* Bi3AlO6 in Cmc21: r2SCAN+rVV10 energy of formation -1.8 eV/atom
* BiGeTe3 in P-31m, no. 162: r2SCAN+rVV10 energy of formation -0.2 eV/atom